Calculated properties

rocksalt CaTe; PET-OMat-S (machine-learned potential); polycrystalline longitudinal sound velocity 4.058 km/s; polycrystalline transverse sound velocity 2.353 km/s; elastic-constant Debye temperature T_D 243.0 K
Ca₂FeCoO₆ (space group Fm-3m, No. 225); PET-OMat-S (machine-learned potential); polycrystalline longitudinal sound velocity 6.834 km/s; polycrystalline transverse sound velocity 3.546 km/s; elastic-constant Debye temperature T_D 531.7 K
2H-SiGe; DFT-r2SCAN; polycrystalline longitudinal sound velocity 6.606 km/s; polycrystalline transverse sound velocity 4.023 km/s; elastic-constant Debye temperature T_D 476.6 K
zincblende BeS (space group F-43m, No. 216); PET-OMat-S (machine-learned potential); polycrystalline longitudinal sound velocity 8.738 km/s; polycrystalline transverse sound velocity 5.257 km/s; elastic-constant Debye temperature T_D 709.7 K
LiIn (space group Pm-3m, No. 221); DFT (LDA); polycrystalline longitudinal sound velocity 3.629 km/s; polycrystalline transverse sound velocity 2.106 km/s; elastic-constant Debye temperature T_D 266.3 K
sperrylite (PtAs₂); MACE-MPA-0 (machine-learned potential); polycrystalline longitudinal sound velocity 4.772 km/s; polycrystalline transverse sound velocity 2.621 km/s; elastic-constant Debye temperature T_D 329.6 K; vs measured: Debye temperature 325 K (approximate)
purple plague (Al₂Au) (space group Fm-3m, No. 225); PET-OMat-S (machine-learned potential); polycrystalline longitudinal sound velocity 3.345 km/s; polycrystalline transverse sound velocity 0.686 km/s; elastic-constant Debye temperature T_D 88.30 K; vs measured: Debye temperature 192 K (from 197Au recoil-free fraction, Mössbauer recoil-free fraction)
Mo6AlIn (space group Pm-3); SevenNet-l3i5 (machine-learned potential); polycrystalline longitudinal sound velocity 6.113 km/s; polycrystalline transverse sound velocity 2.751 km/s; elastic-constant Debye temperature T_D 366.1 K